[DFT-r2SCAN] Bi₁₀Mo₃O₂₄ (space group #5): rms displacement at 298 K (O, a) = 0.136 Å, rms displacement at 298 K (O, b) = 0.132 Å, rms displacement at 298 K (O, c) = 0.138 Å
[r2SCAN+rVV10] Ga₂TeSe₂ (space group #9): rms displacement at 298 K (Se, a) = 0.120 Å, rms displacement at 298 K (Se, b) = 0.120 Å, rms displacement at 298 K (Se, c) = 0.139 Å
[DFT-r2SCAN] CoAsS (space group #31): rms displacement at 298 K (Co, a) = 0.057 Å, rms displacement at 298 K (Co, b) = 0.054 Å, rms displacement at 298 K (Co, c) = 0.053 Å, rms displacement at 298 K (As, a) = 0.060 Å, rms displacement at 298 K (As, b) = 0.057 Å, rms displacement at 298 K (As, c) = 0.057 Å
[DFT-r2SCAN] MgZn₃(CO₃)₄ (space group #148): rms displacement at 298 K (Mg, c) = 0.079 Å, rms displacement at 298 K (Mg, perpendicular to c) = 0.074 Å, rms displacement at 298 K (Zn, c) = 0.084 Å, rms displacement at 298 K (Zn, perpendicular to c) = 0.078 Å, rms displacement at 298 K (C, c) = 0.076 Å, rms displacement at 298 K (C, perpendicular to c) = 0.068 Å
[DFT-r2SCAN] Y3BiO7 (space group Cmcm): rms displacement at 298 K (O, a) = 0.090 Å, rms displacement at 298 K (O, b) = 0.083 Å, rms displacement at 298 K (O, c) = 0.080 Å
[DFT-r2SCAN] TiFe₄Si₃ (space group #123): rms displacement at 298 K (Ti, c) = 0.048 Å, rms displacement at 298 K (Ti, perpendicular to c) = 0.050 Å, rms displacement at 298 K (Fe, c) = 0.049 Å, rms displacement at 298 K (Fe, perpendicular to c) = 0.050 Å, rms displacement at 298 K (Si, c) = 0.057 Å, rms displacement at 298 K (Si, perpendicular to c) = 0.057 Å
[DFT-r2SCAN] B₁₃N₂ (space group #12): rms displacement at 298 K (B, a) = 0.057 Å, rms displacement at 298 K (B, b) = 0.064 Å, rms displacement at 298 K (B, c) = 0.057 Å, rms displacement at 298 K (N, a) = 0.054 Å, rms displacement at 298 K (N, b) = 0.051 Å, rms displacement at 298 K (N, c) = 0.051 Å
[r2SCAN+U] BaNiCr₂O₈ (space group #148): rms displacement at 298 K (O, c) = 0.110 Å, rms displacement at 298 K (O, perpendicular to c) = 0.100 Å
[DFT-r2SCAN] YNiSi₃ (space group #65): rms displacement at 298 K (Si, a) = 0.083 Å, rms displacement at 298 K (Si, b) = 0.062 Å, rms displacement at 298 K (Si, c) = 0.089 Å
[DFT-r2SCAN] Na₃Ca₂BiO₆ (space group #70): rms displacement at 298 K (Bi, a) = 0.063 Å, rms displacement at 298 K (Bi, b) = 0.062 Å, rms displacement at 298 K (Bi, c) = 0.059 Å, rms displacement at 298 K (O, a) = 0.082 Å, rms displacement at 298 K (O, b) = 0.083 Å, rms displacement at 298 K (O, c) = 0.081 Å
[r2SCAN+rVV10] PdF₅ (space group #15): rms displacement at 298 K (Pd, a) = 0.112 Å, rms displacement at 298 K (Pd, b) = 0.112 Å, rms displacement at 298 K (Pd, c) = 0.079 Å, rms displacement at 298 K (F, a) = 0.145 Å, rms displacement at 298 K (F, b) = 0.141 Å, rms displacement at 298 K (F, c) = 0.129 Å
[r2SCAN+rVV10] BaAl₂S₄ (space group #125): rms displacement at 298 K (Ba, c) = 0.138 Å, rms displacement at 298 K (Ba, perpendicular to c) = 0.101 Å, rms displacement at 298 K (Al, c) = 0.080 Å, rms displacement at 298 K (Al, perpendicular to c) = 0.108 Å, rms displacement at 298 K (S, c) = 0.094 Å, rms displacement at 298 K (S, perpendicular to c) = 0.110 Å
[r2SCAN+U] La₂FeCrO₆ (space group #14): rms displacement at 298 K (Cr, a) = 0.055 Å, rms displacement at 298 K (Cr, b) = 0.055 Å, rms displacement at 298 K (Cr, c) = 0.055 Å, rms displacement at 298 K (O, a) = 0.079 Å, rms displacement at 298 K (O, b) = 0.084 Å, rms displacement at 298 K (O, c) = 0.080 Å
[r2SCAN+U] Sr6YMn(BO3)6 (space group P-1): rms displacement at 298 K (O, a) = 0.095 Å, rms displacement at 298 K (O, b) = 0.094 Å, rms displacement at 298 K (O, c) = 0.097 Å
[DFT-r2SCAN] SrGaSn (space group #194): rms displacement at 298 K (Sr, c) = 0.109 Å, rms displacement at 298 K (Sr, perpendicular to c) = 0.112 Å, rms displacement at 298 K (Ga, c) = 0.155 Å, rms displacement at 298 K (Ga, perpendicular to c) = 0.093 Å, rms displacement at 298 K (Sn, c) = 0.112 Å, rms displacement at 298 K (Sn, perpendicular to c) = 0.093 Å
[r2SCAN+rVV10] MnAl₂Te₄ (space group #82): rms displacement at 298 K (Mn, c) = 0.135 Å, rms displacement at 298 K (Mn, perpendicular to c) = 0.125 Å, rms displacement at 298 K (Al, c) = 0.113 Å, rms displacement at 298 K (Al, perpendicular to c) = 0.119 Å, rms displacement at 298 K (Te, c) = 0.117 Å, rms displacement at 298 K (Te, perpendicular to c) = 0.117 Å
[DFT-r2SCAN] La₂(SeO₃)₃ (space group #62): rms displacement at 298 K (La, a) = 0.081 Å, rms displacement at 298 K (La, b) = 0.098 Å, rms displacement at 298 K (La, c) = 0.080 Å, rms displacement at 298 K (Se, a) = 0.094 Å, rms displacement at 298 K (Se, b) = 0.085 Å, rms displacement at 298 K (Se, c) = 0.092 Å
[DFT-r2SCAN] LiPdAlF₆ (space group #163): rms displacement at 298 K (Li, c) = 0.135 Å, rms displacement at 298 K (Li, perpendicular to c) = 0.104 Å, rms displacement at 298 K (Pd, c) = 0.070 Å, rms displacement at 298 K (Pd, perpendicular to c) = 0.074 Å, rms displacement at 298 K (Al, c) = 0.079 Å, rms displacement at 298 K (Al, perpendicular to c) = 0.073 Å
[r2SCAN+rVV10] RbLuS₂ (space group #166): rms displacement at 298 K (Rb, c) = 0.105 Å, rms displacement at 298 K (Rb, perpendicular to c) = 0.125 Å, rms displacement at 298 K (Lu, c) = 0.089 Å, rms displacement at 298 K (Lu, perpendicular to c) = 0.081 Å, rms displacement at 298 K (S, c) = 0.089 Å, rms displacement at 298 K (S, perpendicular to c) = 0.088 Å
[DFT-r2SCAN] ScAlWO₆ (space group #163): rms displacement at 298 K (O, c) = 0.072 Å, rms displacement at 298 K (O, perpendicular to c) = 0.068 Å
[DFT-r2SCAN] SrCdB₂O₅ (space group #15): rms displacement at 298 K (Sr, a) = 0.089 Å, rms displacement at 298 K (Sr, b) = 0.086 Å, rms displacement at 298 K (Sr, c) = 0.091 Å, rms displacement at 298 K (Cd, a) = 0.089 Å, rms displacement at 298 K (Cd, b) = 0.081 Å, rms displacement at 298 K (Cd, c) = 0.084 Å
[DFT-r2SCAN] LiCa₂SiN₃ (space group #14): rms displacement at 298 K (Si, a) = 0.075 Å, rms displacement at 298 K (Si, b) = 0.067 Å, rms displacement at 298 K (Si, c) = 0.060 Å, rms displacement at 298 K (N, a) = 0.091 Å, rms displacement at 298 K (N, b) = 0.085 Å, rms displacement at 298 K (N, c) = 0.083 Å
[DFT-r2SCAN] BaCaSn (space group #62): rms displacement at 298 K (Sn, a) = 0.112 Å, rms displacement at 298 K (Sn, b) = 0.106 Å, rms displacement at 298 K (Sn, c) = 0.113 Å
[DFT-r2SCAN] Mg₂CoCr₃S₈ (space group #166): rms displacement at 298 K (S, c) = 0.080 Å, rms displacement at 298 K (S, perpendicular to c) = 0.083 Å
[r2SCAN+U] Mg2NbMoO6 (space group R3): rms displacement at 298 K (O, c) = 0.077 Å, rms displacement at 298 K (O, perpendicular to c) = 0.071 Å
[r2SCAN+U+rVV10] Sr₂CrO₃Br (space group #129): rms displacement at 298 K (Sr, c) = 0.083 Å, rms displacement at 298 K (Sr, perpendicular to c) = 0.079 Å, rms displacement at 298 K (Cr, c) = 0.077 Å, rms displacement at 298 K (Cr, perpendicular to c) = 0.057 Å, rms displacement at 298 K (O, c) = 0.093 Å, rms displacement at 298 K (O, perpendicular to c) = 0.086 Å
[DFT-r2SCAN] Sr4TiRuO8 (space group Cmmm): rms displacement at 298 K (Ru, a) = 0.049 Å, rms displacement at 298 K (Ru, b) = 0.061 Å, rms displacement at 298 K (Ru, c) = 0.049 Å, rms displacement at 298 K (O, a) = 0.094 Å, rms displacement at 298 K (O, b) = 0.088 Å, rms displacement at 298 K (O, c) = 0.094 Å
[DFT-r2SCAN] FeCoP (space group Pnma): rms displacement at 298 K (Fe, a) = 0.069 Å, rms displacement at 298 K (Fe, b) = 0.067 Å, rms displacement at 298 K (Fe, c) = 0.065 Å, rms displacement at 298 K (Co, a) = 0.059 Å, rms displacement at 298 K (Co, b) = 0.056 Å, rms displacement at 298 K (Co, c) = 0.057 Å
[DFT-r2SCAN] K₃DySi₂O₇ (space group #193): rms displacement at 298 K (O, c) = 0.108 Å, rms displacement at 298 K (O, perpendicular to c) = 0.109 Å
[DFT-r2SCAN] Mg2ZnN2 (space group I4/mmm): rms displacement at 298 K (Mg, c) = 0.070 Å, rms displacement at 298 K (Mg, perpendicular to c) = 0.076 Å, rms displacement at 298 K (Zn, c) = 0.061 Å, rms displacement at 298 K (Zn, perpendicular to c) = 0.091 Å, rms displacement at 298 K (N, c) = 0.068 Å, rms displacement at 298 K (N, perpendicular to c) = 0.078 Å
[DFT-r2SCAN] BaTm₂O₄ (space group #62): rms displacement at 298 K (O, a) = 0.080 Å, rms displacement at 298 K (O, b) = 0.074 Å, rms displacement at 298 K (O, c) = 0.080 Å
[r2SCAN+U] monoclinic FeNbO₄ (space group #13): rms displacement at 298 K (Fe, a) = 0.066 Å, rms displacement at 298 K (Fe, b) = 0.070 Å, rms displacement at 298 K (Fe, c) = 0.064 Å, rms displacement at 298 K (Nb, a) = 0.062 Å, rms displacement at 298 K (Nb, b) = 0.061 Å, rms displacement at 298 K (Nb, c) = 0.057 Å